monoclinic Al$_{12}$O$_{17}$ (Cm) | r2SCAN | magnetic moment per atom 0.00 μ_B/atom
ScGe2VSe6 (Fdd2) | r2SCAN+rVV10 | magnetic moment per atom 0.00 μ_B/atom